DFT-PBEsol gives orthorhombic MnRh<sub>6</sub>Cd<sub>3</sub>In<sub>2</sub> in Cmmm, No. 65 a volume of 15.7 Å^3/atom.
HISS gives monoclinic MgCoZn<sub>12</sub> in C2/m, No. 12 a calculated band gap of 0.00 eV.
DFT-r2SCAN gives an As<sub>O</sub> center in rhombohedral ScAl<sub>2</sub>CNO in R-3m, No. 166 (substituted fraction x = 1/8) a ΔE<sub>sub</sub> of 8.37 eV.
DFT-r2SCAN gives a (100) film of TiPdNiAu (about 8 Å thick, with Ag for the outermost Au) (remark: doubtful: the cells may be in different spin or electronic states, so their differences needn't come from the stated change) a mean density of states in a window of roughly ±0.2 eV centred on E<sub>F</sub> of 0.577 states/eV per atom.
DFT-r2SCAN gives rhombohedral Cr<sub>4</sub>AgZnTe<sub>2</sub>Se<sub>6</sub> in R3m, No. 160 a volume of 22.6 Å^3/atom.
DFT-PBEsol predicts that rhombohedral CaZrO<sub>3</sub> (calcium zirconium oxide) in R3c, No. 161 (remark: without LO-TO splitting) has a maximum zone-center phonon frequency (no LO-TO splitting) of 761 cm⁻¹.
DFT-HSE06 gives Tl substituting for In in LaInPo2 in Amm2 (1 in 6) a calculated max. energy gap near E<sub>F</sub> of 0.396 eV and a calculated energy gap between occupied and unoccupied states of 0.396 eV.
mBEEF gives the (100) surface of Ta5Cr in C2/m (9.7 Å film) a mean density of states in a window of roughly ±0.2 eV centred on E<sub>F</sub> of 1.092 states/eV per atom.
r2SCAN+SOC gives rhombohedral Sb<sub>3</sub>Te<sub>2</sub>(10-11) in R-3m, No. 166 (slab thickness = 10.9 Å) a work function of 4.83 eV.
HISS predicts that the (010) surface of Be2Zn3SSe4 in Cm (3.8 Å film) has a valence band maximum below the vacuum level of 7.04 eV.
DFT-r2SCAN gives tetragonal Li<sub>2</sub>HgSiSe<sub>4</sub>(1 0 0) in I-42m, No. 121 (slab thickness = 14.3 Å) an electron affinity χ of 4.10 eV.
B3PW91 predicts that Pb substituting for Ge in GeCu2O4 in C2/c (1 in 4) has a calculated max. energy gap near E<sub>F</sub> of 2.027 eV, a calculated energy gap between occupied and unoccupied states of 2.027 eV, a total magnetic moment per cell of 0.000 Bohr magnetons and a largest atomic spin magnetic moment of 0.714 Bohr magnetons.
DFT-HSE06 predicts that an In<sub>Mg</sub> center in tetragonal Rb<sub>3</sub>MgH<sub>5</sub> in I4/mcm, No. 140 (substituted fraction x = 1/4) has a calculated max. energy gap near E<sub>F</sub> of 3.821 eV and a calculated energy gap between occupied and unoccupied states of 0.000 eV.
DFT-r2SCAN predicts that monoclinic PtPd<sub>6</sub>Ag<sub>2</sub>(1 0 0) in C2/m, No. 12 (slab thickness = 4.1 Å) has a mean density of states in a window of roughly ±0.2 eV centred on E<sub>F</sub> of 1.944 states/eV per atom.
WC gives trigonal Y<sub>2</sub>CF<sub>2</sub>(11-20) in P-3m1, No. 164 (slab thickness = 7.3 Å) a valence band maximum below the vacuum level of 2.64 eV.
DFT-r2SCAN predicts that rhombohedral Sc<sub>4</sub>Co<sub>2</sub>Cu(0001) in R-3m, No. 166 (slab thickness = 7.0 Å) has a mean density of states in a window of roughly ±0.2 eV centred on E<sub>F</sub> of 0.921 states/eV per atom.
DFT-PBEsol predicts that a Zn<sub>Fe</sub> center in tetragonal FeAl<sub>2</sub> in P4/mmm, No. 123 (substituted fraction x = 1/8) has a cell parameter a of 4.144 Å, a cell length c of 2.642 Å, a ⟨d<sub>NN</sub>⟩ (dopant site, 10-fold coordination) of 2.542 Å and a volume change per atom of 1.510 %.
DFT-PBEsol gives a neutral Li<sub>i</sub> center in trigonal Al<sub>3</sub>N<sub>2</sub>As in P3m1, No. 156 (36 atoms per supercell, pure elements as reference) a formation energy of -0.15 eV.
HSE12s gives Y substituting for Ta (site 2 of 2) in TaSe3 in P21/m (1 in 8) a mean density of states in a window of roughly ±0.4 eV centred on E<sub>F</sub> of 0.098 states/eV per atom.
DFT-PBEsol gives orthorhombic Cr<sub>2</sub>Pd<sub>2</sub>Ag<sub>3</sub>Au in Fmmm, No. 69 a magnetic moment of 1.05 μB per atom.
PBE0 predicts that a Co<sub>Cu</sub> center (site 2 of 2) in monoclinic Cu<sub>2</sub>NiSnO<sub>4</sub> in P2/m, No. 10 (6.25% Co substitution) has a calculated max. energy gap near E<sub>F</sub> of 1.950 eV, a calculated energy gap between occupied and unoccupied states of 1.950 eV, a total magnetic moment per cell of 18 Bohr magnetons and a largest atomic spin magnetic moment of 2.002 Bohr magnetons.
r2SCAN+rVV10 gives orthorhombic HfPtSi<sub>2</sub>(0 1 0) in Pmn2<sub>1</sub>, No. 31 (slab thickness = 17.1 Å) a work function of 3.91 eV.
DFT-r2SCAN predicts that tetragonal LaPd<sub>2</sub>Ga<sub>2</sub>(1 0 0) in P4/nmm, No. 129 (slab thickness = 8.8 Å) has a nearest-neighbor distance averaged over all atoms of 2.612 Å, a slab thickness d between the centres of the outermost atoms of 6.906 Å and a minimum atomic pair distance r<sub>min</sub> of 2.479 Å.
r2SCAN+rVV10 gives the (001) surface of Ti2Ni3 in Cmcm (4.3 Å film) a mean density of states in a window of roughly ±0.2 eV centred on E<sub>F</sub> of 0.927 states/eV per atom.